First-principles data

r²SCAN predicts that a Zn atom (neighbours O at 1.88, 1.93 and 2.03 Å; H at 1.66 Å; nearest metal Zn at 2.66 Å; 1.66 Å from the defect) at interstitial H (charge -1; as H on metal; nearest metals Zn at 1.7 Å, Zn at 1.8 Å, Zn at 1.9 Å, Ga at 3.5 Å and In at 3.5 Å) in amorphous indium gallium zinc oxide with an atomic ratio of In:Ga:Zn = 2:1:3 (remark: not checked against measurements; a learned potential made the glass; usually not the lowest form at this charge; includes a lasting rearrangement of the glass; without the cell's charged background, about 0.2 eV higher per unit of positive charge; with the core hole its sign may differ) has an initial-state contribution to the Zn 1s binding energy shift from the average over Zn atoms in the defect-free film of 0.07 eV and an initial-state Zn 1s core-level shift (CLS) from the same atom's binding energy in the pristine structure of 0.17 eV.
r²SCAN predicts that a Zn atom (bonded to 5 O; 3.53 Å from the defect) at interstitial H (charge -1; as a hydroxyl; nearest metals Ga at 2.5 Å, Ga at 2.5 Å, In at 2.6 Å, In at 2.7 Å and In at 2.8 Å) in amorphous indium gallium zinc oxide with an atomic ratio of In:Ga:Zn = 4:1:1 (remark: not checked against measurements; a learned potential made the glass; the structure isn't a minimum in HSE06; metals trap two of the electrons, and in HSE06 such forms are almost never as stable as charge +1; without the cell's charged background, about 0.2 eV higher per unit of positive charge; with the core hole its sign may differ) has an initial-state contribution to the Zn 1s binding energy shift from the average over Zn atoms in the defect-free film of 0.17 eV and an initial-state Zn 1s core-level shift (CLS) from the same atom's binding energy in the pristine structure of 0.14 eV.